We ran PBE0-D3(BJ)//ωB97X-D3(BJ) on the product complex of the gas-phase ligand exchange SiHF3 + AlH3 → SiH2F2 + AlH2F (singlet) (remark: not checked against measurements) and found that its enthalpy relative to the separated reactants at 298 K is -77.5 kJ mol⁻¹. We ran LDA on zinc blende GaN with Be on 8.33% of the cation sites and Ge on 8.33% of the cation sites (stress-free, one quasi-random Ga40Be4Ge4N48 cell) (remark: not checked against measurements) and found that its energy referenced to the wurtzite polymorph is -8.5 meV per formula unit. When the reaction Hf(NH2)I* → Hf(NH2)* + I* on Hf/N-terminated HfN(100) is calculated with RPBE//rev-vdW-DF2 (remark: this method puts whole depositions too far uphill), the reaction energy E$_{rxn}$, non-interacting separate adsorbates is 0.76 eV. We ran PBEsol on HSE06 geometries on the nitrogen self-interstitial complexed with a zirconium substitutional on aluminum ($\mathrm{N_{i}}$–$\mathrm{Zr_{Al}}$) in aluminium nitride (charge -1, spin 1/2, about C1 symmetry, nucleus: Zr with 5 N at 2.04 to 2.13 Å, part of the defect, 2.04 Å from the atom with the most spin) (remark: this charge is never the stable one; the isotropic part is numerically unsure by about 3 MHz; the isotropic part lacks core polarization) and found that its ⁹¹Zr Fermi contact term A$_{iso}$ is 17.1 MHz. When a free-standing (101) slab of tetragonal (P42/nmc) HfO$_2$ with 6 cation layers (indexed on a 3.6 × 3.6 × 5.2 Å cell, with 2 H2O taken up on each face, doped with 2 Y for Hf and 1 O vacancy per 45 Å² cell, dopants in the outermost cation layer at the face with the lower vacuum level before doping) is calculated with PBEsol on r²SCAN+rVV10 geometries (remark: not checked against measurements; includes the doped film's leaving its phase; sensitive to the arrangement of H), the doping-induced change in the work function difference between faces (initially higher vacuum-level face minus initially lower) is 2.90 eV. We ran CCSD(T)//ωB97X-D3(BJ) on the gas-phase protolysis SiI(CH3)3 + HI → SiI2(CH3)2 + CH4 and found that its enthalpy of reaction at 298 K is -82.2 kJ mol⁻¹. We ran DD-PBE0 on HSE06 geometries on a titanium substitutional on hafnium complexed with a fluorine substitutional on oxygen (TiHf–FO) in hafnium zirconate (Pc, monoclinic) (polar orthorhombic phase, Hf and Zr in alternate (001) planes, charge -1, spin 1, on the O site with 2 Hf and 1 Zr at a mean 2.11 Å, about C1 symmetry, nucleus: O with 2 Zr at 2.11 to 2.18 Å, 1 Ti at 2.16 Å and 1 Hf at 2.17 Å, 2.16 Å from the atom with the most spin) and found that its ¹⁷O Fermi contact term is 2.34 MHz, its axial component of the ¹⁷O hyperfine tensor, (A∥ − A$_{iso}$)/2 is 0.59 MHz, its ¹⁷O quadrupole coupling constant is -1.20 MHz and its spin-up minus spin-down electron count in the atom's Voronoi cell is 0.032 electrons. We ran DD-r²SCAN on a substitutional tin dopant complexed with a substitutional magnesium dopant (SnC–MgC) in carbon (Fd$\bar{3}$m, cubic) (in its lowest form at each charge) and found that its relaxation volume for q = +1, E$_F$ at the VBM is 22.2 Å^3, its relaxation volume for q = +1, E$_F$ at the CBM is 23.1 Å^3, its (dE_f/dε_∥)_min over orientations, (001) biaxial strain, tension positive, q = +1, E$_F$ = E$_{VBM}$ is -1191 meV/%, its max. slope of formation energy vs. (001) biaxial tensile strain across orientational variants of the defect, q = +1, E$_F$ = VBM is -1144 meV/%, its minimum ∂E$_{form}$/∂ε over orientations, uniaxial tension along [110] with lateral relaxation, charge state +1, Fermi level at E$_v$ is -770 meV/% and its upper limit over orientations of the formation energy vs. tensile strain slope, uniaxial stress along [110], charge +1, Fermi energy at the valence band edge is -409 meV/%. We ran rev-vdW-DF2 on *CH$_3$CH$_2$CH$_3$ → *CH$_3$CH$_2$CH$_2$ + *H over Ir(100) and found that its stretched C-H bond length in the TS geometry (bond breaking) is 1.48 Å, its magnitude of the imaginary frequency at the transition state in the rigid-slab approximation is 862 cm⁻¹, its Bader charge on the adsorbate in the transition state (net) is 0.07 e and its ZPVE correction to the forward barrier height is -0.11 eV. We ran ωB97X-D3(BJ) on the gas-phase insertion MoF5 + SiF2 → Mo(SiF3)F4 and found that its Hirshfeld charge on Mo in the product is 0.88 e and its Hirshfeld charge on Si in the product is 0.48 e. When a nitrogen interstitial defect ($\mathrm{N_{i}}$) in trinickel aluminide (Pm$\bar{3}$m, cubic) (under 1 bar of N2, if no compound forms) is calculated with RPBE on rescaled r²SCAN geometries (remark: not checked against measurements; run without spin, though r2SCAN would give the crystal moments), the log₁₀ solubility of N (N/host atomic ratio) at 100 °C is -7.8, the log₁₀ solubility of N (N/host atomic ratio) at 400 °C is -6.7 and the log₁₀ solubility of N (N/host atomic ratio) at 800 °C is -6.1. When the reaction H* + H* → H2(g) (recombinative desorption) at two bonded surface atoms (Ga-H and N-H) on otherwise adsorbate-free GaN(10$\bar{1}$0) slab with an applied in-plane strain of +1.5% (1.35 nm² cell) is calculated with HSE06-D3(BJ)//r²SCAN+rVV10 (remark: r2SCAN+rVV10 missed its lab check on barriers), the activation barrier is 2.48 eV and the reverse reaction barrier relative to the adsorbed product state is 0.67 eV. When a substitutional I impurity at a lattice site 4.4 Å beneath the (10$\bar{1}$1) surface of Ru is calculated with rev-vdW-DF2, the vertical position of I above the clean surface's outermost atoms is -4.34 Å, the displacement Δr of I from its nominal lattice site is 0.04 Å, the distance between I and the closest Ru atom is 2.70 Å, the partial charge on I from Bader analysis is 0.14 e and the maximum relaxation distance of any host atom is 0.16 Å. We ran transition-state theory on PBEsol on a single In atom adsorbed at the B step edge (triangular microfacet) of Rh(111) (remark: the same calculation in r2SCAN+rVV10 missed its lab check on barriers) and found that its rate constant k(25 °C) per path for hops along the step's lower edge is 1.2e+06 s⁻¹, its rate constant k(100 °C) per path for hops along the step's lower edge is 2.1e+07 s⁻¹, its rate constant k(250 °C) per path for hops along the step's lower edge is 5.4e+08 s⁻¹ and its rate constant k(400 °C) per path for hops along the step's lower edge is 3.2e+09 s⁻¹. We ran r²SCAN on r²SCAN+rVV10 geometries on one Xe atom in amorphous phase of GeSe$_2$ (at one cell's lowest site, centred 3.58 Å from the nearest atom of the undisturbed glass, closest contact Xe to Se 3.75 Å) (remark: not checked against measurements; a learned potential made the glass) and found that its energy of solution from the gas phase (negative if energetically favourable) is 0.03 eV. When the gas-phase dissociative electron attachment e⁻ + SeH(NEt2) → SeH⁻ + NEt2 is calculated with B2GP-PLYP-D3(BJ)//ωB97X-D3(BJ) (remark: not checked against measurements), the 0 K thermochemical limit for the reaction is -0.08 eV. When a gallium-site vacancy complexed with a tin substitutional on gallium (VGa–SnGa) in monoclinic gallium sesquioxide (charge 0, spin 1, on the Ga site with 4 O at a mean 1.84 Å and the Ga site with 4 O at a mean 1.84 Å, about C2h symmetry, nucleus: Ga with 4 O at 1.83 to 1.88 Å, 3.27 Å from the atom with the most spin, mean of 4 alike) is calculated with HSE (remark: the isotropic part lacks core polarization), the gallium-69 contact hyperfine constant is -1.45 MHz and the dipolar hyperfine coupling T(⁶⁹Ga) (A∥ = A$_{iso}$ + 2T) is 0.20 MHz. We ran r²SCAN molecular dynamics on a recoiling Si atom in Si2N2O (sinoite structure, axes c < b < a, bonded to 3 N and 1 O, 200-atom cell at 0 K, kicked about 3° off the line of one of its bonds, away from that neighbour, 68° from pointing at a bonded neighbour, 81° from the c axis, on a line that passes 1.6 Å from the N atom 0.7 Å ahead) (remark: not checked against measurements) and found that its stored energy E$_{stored}$ of the relaxed displacement damage from a primary knock-on atom of 42.8 eV is 20.83 eV. We ran B2GP-PLYP-D3(BJ)//ωB97X-D3(BJ) on the gas-phase dissociation MoCl4(thf)2 → MoCl4(thf) + THF (thf: tetrahydrofuran) (remark: not checked against measurements) and found that its BDE(0 K) is 0.83 eV. We ran ωB97X-D3(BJ) on the transition state for the gas-phase ligand-exchange reaction BBr$_3$ + AlI$_3$ → BBr$_2$I + AlBrI$_2$ (singlet path, step 2 of 2) and found that its B–Br separation for the bond that undergoes scission in the reaction is 2.71 Å, its Mayer bond order of the B–Br bond broken in the reaction is 0.28, its Al–I separation for the bond that undergoes scission in the reaction is 2.69 Å, its Mayer bond order of the Al–I bond broken in the reaction is 0.60, its boron–iodine distance for the bond that the reaction forms is 2.20 Å and its bond order (Mayer) of the B–I bond formed on going from reactants to products is 1.00. When one Cl atom captured by the Hf monovacancy in hafnium(IV) carbide (Fm$\bar{3}$m, cubic) is calculated with PBEsol on rescaled r²SCAN geometries (remark: not checked against measurements; the lone vacancy reconstructs, with host C displaced off the lattice sites), the log10 of the vacancy concentration per host atom required to trap 50% of the Cl at 100 °C is -84.0, the log10 of the vacancy concentration per host atom required to trap 50% of the Cl at 400 °C is -46.1 and the log10 of the vacancy concentration per host atom required to trap 50% of the Cl at 800 °C is -28.5. We ran ωB97M-V/SMD//B3LYP-D4 with 12 explicit outer waters on the water-solvated [Mo(C$_4$H$_3$O$_6$)(OH)(H$_2$O)$_2$] complex (octahedral, triplet, ligand bound by 1 alcohol O and 2 carboxyl O, protonated at alcohol O; ligand, in any protonation state: L-tartrate) and found that its total charge on the outer waters from IAO population analysis is 0.25 e. We ran PBE0-D3(BJ)/SMD//B3LYP-D4 on the oxidative attack of aqueous H$_2$O$_2$, accompanied by the H$_3$O⁺ ion, on the In–P bond of the In(OH)$_2$(H$_2$O)-PH$_2$ cluster representing InP (3 further explicit waters, etchant at 1 mol/L, its parts already together, multistep oxidation) (remark: this method missed its lab check; includes the metal's uptake of water; the metal may hold too few waters) and found that its Gibbs energy of the third transition state relative to the separated reactants (In-O forms and In-P breaks, 25 °C) is -318.6 kJ/mol. We ran transition-state theory on r²SCAN+rVV10 on the reaction Si-N + HBr → Si-Br + H-N of one molecule with one Si-N bond in SiOCN glass (H atomic fraction 11%, model stoichiometry Si$_{40}$O$_{40}$N$_{18}$C$_{10}$H$_{14}$) (at one 1.74 Å bond picked as typical, with the attacked Si bonded to 3 O and 1 N, and the leaving N to 1 H and 2 Si at angles of 107° and 139° to the bond) (remark: not checked against measurements; the glass is a bond-switching model; may be several orders of magnitude too high; the attacked bond doesn't fully break; no tunnelling or back reaction) and found that its log10 of the rate constant in s⁻¹ from the pre-reaction complex at 25 °C is -25.3 and its reaction rate per bond at 25 °C in equilibrium with a gas reservoir at 1 bar (log10 of the value in s⁻¹) is -25.6. When the band of the symmetric Mo-C stretch of CH3 bonded to three Mo (one mode per cell) at the reacting site before the step Me* + H* → CH4 (earlier: CH4 dissociates at a bond to H) on uncovered (110) face of molybdenum (1.1 nm² cell) is calculated with GGA-PBEsol, the mean bond distance of the stretching bonds is 2.308 Å. When the gas-phase oxidative addition RhCp(CO) + H2S → RhHCp(SH)(CO) is calculated with ωB97X-D3(BJ), the product S-H distance for the bond that was broken is 2.62 Å, the S-H Mayer BO (cleaved bond, product) is 0.04, the product Rh-S bond length (bond formed by the reaction) is 2.33 Å, the Mayer's bond order for the new rhodium-sulfur bond in the reaction product is 0.95, the product Rh-H bond length (bond formed by the reaction) is 1.54 Å and the Mayer's bond order for the new rhodium-hydrogen bond in the reaction product is 0.85. When the third transition state in the aqueous cleavage of the Ge-N bond of GeF3-NH2 (a cluster model of the oxidised surface of a nitride of Ge) by HF with H3O⁺ (3 further explicit waters, etchant at 1 mol/L, its parts already together, associative path; at this point: Ge-O forms and H transfer) is calculated with B3LYP-D4/C-PCM, the Ge–N(leaving group) distance is 1.974 Å, the imag. freq. (abs. value) is 33 cm⁻¹, the forming Ge–O bond distance is 3.192 Å and the angle of the bond being formed to the leaving-group bond is 87 deg. We ran rev-vdW-DF2 on a single Br_Si substitution 5.4 Å below the Si-terminated (021) surface of C49-TiSi$_2$ (axes a < c < b) (remark: this method missed its lab check on pure metals; the real surface would probably be partly covered by its own adatoms) and found that its incorporation energy of Br in place of Si (Br supplied by gaseous HBr minus ½ H$_2$, displaced atom going to crystalline Si) is 2.74 eV. When the reaction CH2N* → CH2* + N* on Pt(111) is calculated with rev-vdW-DF2, the stretched C-N bond length in the TS geometry (bond breaking) is 2.05 Å, the magnitude of the imaginary frequency at the transition state in the rigid-slab approximation is 438 cm⁻¹, the Bader charge on the adsorbate in the transition state (net) is -0.49 e and the ZPVE correction to the forward barrier height is -0.09 eV. When SiI3OCH3 adsorbed on Si-terminated ZrSi2(021) (axes c < a < b) is calculated with detailed balance with unit sticking on rev-vdW-DF2 (remark: this method missed its lab check on binding energies), the log10 of the desorption rate constant in s⁻¹ at 200 °C is 9.4, the log10 of the desorption rate constant in s⁻¹ at 300 °C is 10.8 and the log10 of the desorption rate constant in s⁻¹ at 400 °C is 11.8. When Ag migration by the vacancy mechanism in ZrC (Fm-3m) (on Zr's site, paired with a vacancy of Zr, rich limits set by the pure elements or spontaneous vacancies, ignoring other compounds) is calculated with RPBE on r²SCAN geometries (remark: the same calculation in r2SCAN missed its lab check; a lower resting form isn't counted; an upper bound; a lower path may be missing; diffusion in real samples may be far faster), the activation energy for diffusion including vacancy formation in the zirconium-rich limit is 7.54 eV and the activation energy for diffusion including vacancy formation in the carbon-rich limit is 6.66 eV. We ran HSE on a cadmium substitutional on tin (CdSn) in rutile tin(IV) oxide (P4$_2$/mnm, tetragonal) (charge 0, spin 1, about D2h symmetry, nucleus: Sn with 6 O at 2.06 Å, 7.07 Å from the atom with the most spin, mean of 2 alike) and found that its spin-up minus spin-down electron count in the atom's Voronoi cell is 0.000 electrons, its N$_s$↑ − N$_s$↓ in the atom's PAW sphere is -0.001 electrons and its atomic d spin population ρ$_d$ (PAW sphere) is 0.003 electrons.